DFT results

Within r2SCAN+rVV10, pseudomorphic Ti on Ta(100) (3 monolayers) is found to have a work function, φ of 3.40 eV, a d_min(first layer–Ta_sub) of 2.84 Å, an absolute Hirshfeld spin moment per atom of the top layer of 0.48 μB and a d-band center of the top layer relative to the Fermi level of 1.06 eV. The removal of one surface atom as H2O(g) on rearranged bare monoclinic HfO2(001) after adsorption of 11.4 HBr/nm² (in-plane supercell area: 1.05 nm2) was studied in r2SCAN+rVV10 (remark: not checked against measurements; a rebuilt layer, which a real surface needn't reach; an upper bound), where its energy of removal at the most favourable site found, using surface ligands where any are needed equals 1.87 eV. the elementary step AlCl3* + ScCl3* → AlCl4* + ScCl2* on Al/Sc-terminated Al3Sc(111) was studied in optB88-vdW//rev-vdW-DF2 (remark: this method puts whole depositions too far uphill), where its ΔEr (each adsorbed species calculated separately) equals 1.25 eV. defect complex of an oxygen vacancy and an added chlorine atom near the a-HfO2/a-InGaZn4O7 heterointerface (0.2 angstroms inside the HfO2 (amorphous) from interface 1) was studied in r2SCAN (remark: one site in one model; the defect moves or rebonds away from this site; a lower structure may be missing; not checked against measurements), where its reaction energy for defect passivation using Cl2 molecules as source or sink of atoms, Fermi level at the middle of the amorphous InGaZn4O7 band gap (exothermic negative) equals 0.59 eV and its energy change on passivation from HCl, evolving 1/2 H2, with the Fermi level at midgap of amorphous InGaZn4O7 (exothermic < 0) equals 1.56 eV.